Computed values

According to SCAN, In4AlAs2P2Sb (C2) (remark: doubtful: it includes the strain energy of another functional's geometry) has an energy of mixing from In4AlP4Sb and In4AlAs4Sb in the I-4 structure of 1.354 meV/atom.